Computed values

r2SCAN meta-GGA run on Sc6Cu5Au [Cmmm, #65] finished: field gradient Vzz (Au) = -1.32 ×10²¹ V/m², field gradient's asymmetry (Au) = 0.41, quadrupole coupling size (Au) = 17.5 MHz, highest NQR line (Au) = 8.97 MHz